Formula, Case, Theory, Remark, Upper temperature limit of the ALD window (scanned from 50 to 400 °C) [°C]
"thermal ALD of Ir on Ir(211) from Ir(EtCp)(cod), then O3", "doses: 10 Pa for 2 s then 100 Pa for 10 s, with 5 s purges, cod: 1,5-cyclooctadiene", a mean-field microkinetic model on r²SCAN+rVV10//rev-vdW-DF2 (worse than guessing on published processes), "this model missed its lab check; every site acts as a step edge in the model; the precursor already loosens a ligand as it lands; the model has no sink for the precursor's carbon, so any that stays limits growth; no sign that the precursor is stable; crowding rests on a rough rule; saturation is unsure, as dense layers rebuild the surface", 400